Simulation summary

With r2SCAN+D3(BJ), we obtain for Te incorporated on the P sublattice (Te_P) (4-fold site) in lithium monophosphide (P2₁/c) (1 in 32) a M_tot per cell of 1 Bohr magnetons and a largest atomic spin magnetic moment of 0.235 Bohr magnetons. With r2SCAN, we obtain for NbPtGe (niobium platinum germanide) (P-6m2) a lattice parameter a of 4.331 Å, a c-axis lattice parameter of 2.949 Å, a ρ_calc of 12.50 g/cm³, a mean nearest-neighbour distance of 2.635 Å and a smallest interatomic separation of 2.501 Å. With PBEsol, we obtain for MnZnFe₄O₈ (manganese zinc iron oxide) (F-43m) a lattice parameter a of 8.092 Å. Calculations on GeMoSiTa₂Zr (C2) with PBEsol yield a D(E) averaged from about 0.4 eV below to about 0.4 eV above EF of 0.697 states/eV per atom and a formation energy referenced to the Fmm2 phases of ZrTa₂MoSi₂ and ZrTa₂MoGe₂ of 5.796 meV atom⁻¹. With HSE06, we obtain for Ru incorporated on the As sublattice (Ru_As) in AsCu₃S₄ (P-43m) (1 in 4) a D(E) averaged from about 0.4 eV below to about 0.4 eV above EF of 0.229 states/eV per atom. With PET-OMAD-S (machine-learned potential), we obtain for Na incorporated on the Ba sublattice (Na_Ba) in rhombohedral barium bismuth oxide (1 in 6) a substitution energy E_sub of 3.51 eV. Calculations on the (101) facet of SnGe₂ (tin germanide) (I4₁/amd) (8.2 Å film, hydrogen-capped) with HSE06 yield an E_vac − E_VBM of 4.67 eV. Calculations on neutral antisite In on the Au sublattice (In_Au) (4-fold site) in Ca-Au-In-Al compound Ca₂Au₃InAl₄ (P-4m2) (30-atom cell, from the pure elements) with HSE06 (remark: doubtful: it includes the strain energy of another functional's geometry) yield an energy of formation of 0.73 eV. With HSE06, we obtain for HLuOSe (P2₁/m) a volume per atom of 16.1 Å³/atom. With r2SCAN, we obtain for ZnWSe4 (Pnc2) a lattice parameter a of 6.522 Å, a unit cell dimension b of 5.484 Å, a c-axis lattice parameter of 7.285 Å, a ρ_calc of 7.204 g/cm³, a mean nearest-neighbour distance of 2.493 Å and an average distance from Zn to its 6 nearest neighbors of 2.611 Å. Calculations on Rb₂MnCu₂Te₄ (rubidium manganese copper telluride) (C2/m) with PBEsol yield a formation energy of -0.43 eV/atom. Calculations on the (001) surface of YbNiGa (Pnma) (7.3 Å film) with SOGGA (remark: doubtful: it includes the strain energy of another functional's geometry) yield a surface energy σ of 1.42 J/m2. With PBEsol, we obtain for Sn substituting for Al in zinc-blende AlAs (F-43m) (6.25% Sn) (remark: doubtful: the moment doesn't fit the electron count, so bands are partly filled on this k-mesh) a M_tot per cell of 0.704 Bohr magnetons and a largest atomic spin magnetic moment of 0.075 Bohr magnetons. With PET-OMat-S (machine-learned potential), we obtain for Pt10InGa5 (P2/m) a formation energy of -0.51 eV/atom. With r2SCAN, we obtain for a (100) slab of magnesium tin nitride (about 9 Å thick ({10-10} on the underlying hexagonal axes), with Pb for the outermost Sn) an electron affinity (EA) of 4.70 eV. Calculations on Lu incorporated on the Ce sublattice (Lu_Ce) in Ce-Ni-Al compound CeNi₂Al₃ (P6/mmm) (1 in 6) with MS1 (remark: doubtful: it includes the strain energy of another functional's geometry) yield a substitution energy E_sub of -0.05 eV.